{"formula": "CaCu5-type YCo₅", "case": "+1% [11-20] uniaxial strain", "xc": "PET-OMat-S (machine-learned potential)", "ΔE vs. the undeformed cell [meV/atom]": 0.565, "longitudinal stress in uniaxial tension (+) or compression (−) [GPa]": 1.275}
{"formula": "Ti2Ta3Hf3", "sg": "Immm", "xc": "SevenNet-0 (machine-learned potential)", "volume [Å3/atom]": 19.4}
{"formula": "Mo₃PbO₈", "sg": "Immm, No. 71", "xc": "PBEsol", "remark": "doubtful", "volume [Å3/atom]": 12.3}
{"formula": "titanium monosilicide (TiSi)", "sg": "P4/mmm, No. 123", "xc": "SCAN", "calculated band gap [eV]": 0.00, "measured": "TiSi (Pnma): band gap 0 eV (metallic, no gap)"}
{"formula": "TaPdNi₂", "sg": "P4/mmm, No. 123", "xc": "PET-OMat-S (machine-learned potential)", "enthalpy of formation [eV/atom]": -0.22}
{"formula": "MgIn2AlSn2", "sg": "Ibam", "xc": "PET-OMat-S (machine-learned potential)", "remark": "without LO-TO splitting", "highest Γ-point phonon frequency [cm⁻¹]": 212}
{"formula": "La2Nb2O7", "sg": "C2/m", "xc": "HSE06", "remark": "doubtful: a missing or small moment may come from starting with too little spin, or none", "calculated band gap [eV]": 0.42}
{"formula": "KCoBr₃", "sg": "P6₃/mmc, No. 194", "case": "FM state", "xc": "r2SCAN+rVV10", "largest on-site spin moment [Bohr magnetons]": 2.578}
{"formula": "RuPt4Ni3Si4", "sg": "Pm", "xc": "vdW-DF-C09", "electronic density of states near the Fermi level (within about 0.4 eV) [states/eV per atom]": 0.336}
{"formula": "Sr2CuO2ClI", "sg": "I4mm", "xc": "LDA", "electronic density of states near the Fermi level (within about 0.2 eV) [states/eV per atom]": 0.150}
{"formula": "Ba3FeSb2O6", "sg": "P-3m1", "xc": "PBEsol+SOC", "net spin moment [μ_B/atom]": 0.34}
{"formula": "SrBi₂O₆", "sg": "P-31m, No. 162", "case": "+3% [11-20] uniaxial strain, lateral dimensions fixed", "xc": "evGW0@PBEsol", "calculated Eg^dir [eV]": 2.744, "optical transition energy (median) [eV]": 8.516}
{"formula": "CaRuAs", "sg": "P4/nmm, No. 129", "xc": "PBEsol+DMFT", "largest paramagnetic-state d-shell local moment at long times [Bohr magnetons]": 0.123, "largest instantaneous d-shell magnetic moment [Bohr magnetons]": 1.452, "m*/m_band": 1.101}
{"formula": "CrPt₇", "sg": "Fm-3m, No. 225", "xc": "LDA", "electronic density of states near the Fermi level (within about 0.2 eV) [states/eV per atom]": 1.550, "largest on-site spin moment [Bohr magnetons]": 2.691}
{"formula": "Ir₂Rh₄Al₃Ga₃", "sg": "Pmmm, No. 47", "case": "+2.4% [100] uniaxial strain, lateral dimensions fixed", "xc": "HSE12", "ΔE vs. the undeformed cell [meV/atom]": 8.799, "longitudinal stress in uniaxial tension (+) or compression (−) [GPa]": 8.143}
{"formula": "HfZr₂Se₆", "sg": "P-31c, No. 163", "case": "(0001)-plane biaxial strain: +2%, cell clamped out of plane", "xc": "GLLB-SC", "me* [m₀]": 0.64}
{"formula": "Ag₂CdSiS₂Se₂", "sg": "C2, No. 5", "case": "-1.6% [010] uniaxial strain", "xc": "HSE06", "calculated Eg^dir [eV]": 1.865, "hole conductivity effective mass (directional harmonic mean) [m₀]": 0.983, "ΔE vs. the undeformed cell [meV/atom]": 0.655, "longitudinal stress in uniaxial tension (+) or compression (−) [GPa]": -0.506}
{"formula": "Pt₂Al", "sg": "Pmma, No. 51", "case": "+3% equibiaxial strain in (001)", "xc": "PBEsol", "electronic density of states near the Fermi level (within about 0.4 eV) [states/eV per atom]": 0.279, "ΔE vs. the undeformed cell [meV/atom]": 30.20, "direction-averaged in-plane stress σip (positive for tension) [GPa]": 10.55}
{"formula": "Ni₃AgSn₃", "sg": "Cm, No. 8", "xc": "r2SCAN+rVV10", "enthalpy of formation [eV/atom]": -0.07}
{"formula": "Lu₆CN₂", "sg": "C2/m, No. 12", "xc": "PBEsol", "θD^el [K]": 280.5}
{"formula": "LuCoGe₃", "sg": "I4mm, No. 107", "xc": "PBEsol", "remark": "without LO-TO splitting", "highest Γ-point phonon frequency [cm⁻¹]": 332}
{"formula": "BaCaTe₂", "sg": "P4/mmm, No. 123", "case": "fixed BaSrTe₂ cell", "xc": "PBEsol", "K0 [GPa]": 28}
{"formula": "C₅H₄N₂O₃Te₂", "sg": "P-1, No. 2", "xc": "r2SCAN0", "calculated Eg^dir [eV]": 3.757}
{"formula": "SiO2", "sg": "P21/c", "xc": "HSE06", "calculated band gap [eV]": 7.47, "measured": "SiO2 (hexagonal, P3121): band gap 8.9 eV (direct)"}